Computed values

## H_i close to the Si(111)–SiO2 boundary, 0.8 Å into the amorphous SiO2 from interface 2, bonded to 1 O at charge +1, bonded to 1 Si at charge -1, Fermi level at the VBM of Si, against H2 molecules
HSE06 results
remark: one site in one model; not checked against measurements
defect formation energy E_f for q = +1: 0.63 eV
defect formation energy E_f for q = -1: 2.10 eV

## SiHCl2 adsorbed on Si-terminated tetragonal MoSi2(112) precovered with 14.5 F per nm², 1.24 nm² cell
r2SCAN+rVV10//rev-vdW-DF2 results
remark: the same calculation in rev-vdW-DF2 missed its lab check on clean surfaces; the surface itself rearranges; the layer rearranges into a higher form than its reference, and a lower one may exist; an adsorbed state may be short-lived; the layer has a lower arrangement that the search missed; may include a further rebuilding of the surface
formation energy referenced to gas-phase HCl, SiH4 and H2: -1.61 eV
ΔE_ads relative to the clean surface (positive = weaker adsorption): 1.13 eV

## Al-for-Ga substitution near the interface of pseudomorphic Al0.25Ga0.75N on GaN(0001), 4.2 Å into the GaN from interface 2, the N face, (000-1), of GaN against Al0.25Ga0.75N, at a site bonded to 4 N, Fermi level at the VBM of GaN, against fcc Al and α-Ga
HSE06 results
remark: one site in one model; a hybrid's energy for a metal is a doubtful reference; not checked against measurements
defect formation energy E_f for q = 0: -1.86 eV

## atomic Si adsorbed on Si-terminated NiSi2(111) precovered with 5.2 CH3 per nm², 1.15 nm² cell
RPBE//rev-vdW-DF2 results
remark: the same calculation in rev-vdW-DF2 missed its lab check on clean surfaces
E_form using SiH4 gas and H2 gas as references: 0.33 eV
ΔE_ads relative to the clean surface (positive = weaker adsorption): 0.31 eV

## Cu(cod) adsorbed on Al/Cu-terminated η2-CuAl(001) (axes b < c < a), cod: 1,5-cyclooctadiene
rev-vdW-DF2 results
remark: this method missed its lab check
formation energy w.r.t. Cu(s) + CH4(g) + H2(g): 7.22 eV

## SiHI2 adsorbed on Si-terminated IrSi(011) (b < a < c) precovered with 5.1 F nm⁻², 1.57 nm² cell
optB88-vdW//rev-vdW-DF2 results
remark: the same calculation in rev-vdW-DF2 missed its lab check on clean surfaces
formation energy referenced to gas-phase HI, SiH4 and H2: -3.31 eV

## cyclo[C(CH3)CH2CH2CH2CH2]* on Hf/N-terminated HfN(100)
rev-vdW-DF2 results
remark: this method missed its lab check
E_form using CH4 gas and H2 gas as references: 3.63 eV

## HCOO* on O-precovered Ru(0001), 5.9 O nm⁻², 1.02 nm² cell
optB88-vdW//rev-vdW-DF2 results
remark: the same calculation in rev-vdW-DF2 missed its lab check on clean surfaces
formation energy referenced to gas-phase H2O, CH4 and H2: 0.71 eV
ΔE_ads relative to the clean surface (positive = weaker adsorption): 0.17 eV

## Ir(cod)Cp adsorbed on Ir(211) precovered with 5.5 H per nm², 1.82 nm² cell, cod: 1,5-cyclooctadiene
RPBE//rev-vdW-DF2 results
remark: the same calculation in rev-vdW-DF2 missed its lab check on clean surfaces
formation energy (against Ir(cod)Cp(g)): 0.54 eV
ΔE_ads relative to the clean surface (positive = weaker adsorption): 1.83 eV

## CH2C(O)CHC(C)O* on Rh(100)
rev-vdW-DF2 results
remark: this method missed its lab check
formation energy referenced to gas-phase CH4, H2O and H2: 5.14 eV

## CH3N(CH3)CH2CH2N adsorbed on Al-terminated Ni2Al3(10-11)
r2SCAN+rVV10//rev-vdW-DF2 results
remark: the same calculation in rev-vdW-DF2 missed its lab check
formation energy referenced to gas-phase CH4, NH3 and H2: 2.16 eV

## a Si vacancy near the interface of SiO2 on the polar faces of 4H-SiC (model 3), 3.2 Å into the 4H-SiC from interface 1, the Si face, (0001), of 4H-SiC against SiO2, at a site bonded to 4 C, Fermi level at the VBM of 4H-SiC, against Si
r²SCAN results
remark: one site in one model; not checked against measurements
defect formation energy E_f for q = -1: 8.20 eV
defect formation energy E_f for q = -2: 9.78 eV
defect formation energy E_f for q = -3: 12.21 eV
defect formation energy E_f for q = -4: 15.15 eV